Simulation summary

1. Cu(111) surface carrying 1.5 adsorbed fluorine atoms per nm², with no termination before adsorption, removal of one surface atom as CuF(g), in-plane supercell area: 0.66 nm2: RPBE//r2SCAN+rVV10 (remark: not checked against measurements; an upper bound) E_removal (easiest site found, any ligands from the surface) 3.02 eV
2. C₂H₂ adsorbed on the Ru(101̄5) surface: optB88-vdW//rev-vdW-DF2 (remark: the same calculation in rev-vdW-DF2 missed its lab check) chemisorption or physisorption energy (negative if bound) -3.09 eV, ΔE_form (ref. CH₄(g) and H₂(g)) 1.34 eV